When W2TaC3 (No. 187) is calculated with GGA-PBEsol (remark: without LO-TO splitting), the top optical phonon is 723 cm-1.

We ran DFT-LDA on RbBr (No. 225) (on the lattice of RbI) and found that its shear modulus (Hill average) is 5.68 GPa, its Young's modulus (Hill average) is 12.92 GPa, its elastic constant C11 is 14.49 GPa, its elastic constant C12 is 1.68 GPa and its elastic constant C44 is 5.24 GPa. Experiment gives unstrained RbBr (NaCl structure, Fm-3m) a Young's modulus of 16.71 GPa (polycrystal, 298 K, Voigt-Reuss-Hill average of single-crystal constants, from single-crystal elastic constants). Experiment gives unstrained RbBr (rock salt, Fm-3m) a shear modulus of 6.46 GPa (single crystal, 295 K, Hill average of single-crystal constants, ultrasonic pulse).

When AlBN2 (No. 115) is calculated with GGA-PBEsol, the mean electron mass is 0.43 m_e.

When breithauptite (NiSb) (No. 194) (+3% uniaxial strain along [0001], other dimensions held) is calculated with GGA-PBEsol, the density of states within about 0.2 eV of the Fermi level is 0.501 states/eV per atom, the mean Fermi velocity is 6.285 10⁵ m/s, the Drude plasma energy (mean over directions) is 6.348 eV, the Drude plasma energy (in the basal plane) is 6.489 eV, the Drude plasma energy (along c) is 6.057 eV and the resistivity times mean free path, ρλ (mean over directions) is 9.672 10⁻¹⁶ Ω m².